PBE0-D3(BJ) on r²SCAN+rVV10 geometries predicts that the reaction Si-O + H2 → Si-H + H-O of one molecule with one Si-O bond in amorphous Si4O5N2 (at one 1.65 Å bond picked for a low transition state and for a low product, with the attacked Si bonded to 2 O and 2 N, and the leaving O to 2 Si at an angle of 91° to the bond) (remark: the same calculation in r2SCAN+rVV10 missed its lab check on reaction energies; a learned potential made the glass) has a reaction energy relative to the gas-phase molecule and the pristine glass (negative = exothermic) of -0.34 eV.

RPBE//rev-vdW-DF2 predicts that the elementary step CCHCH2CHCCHCH2CO* + * → CCHCH2CHCCHCHCO* + H* on Pt(111) (remark: not checked against measurements) has a reaction energy for separately adsorbed reactants and products of -0.03 eV.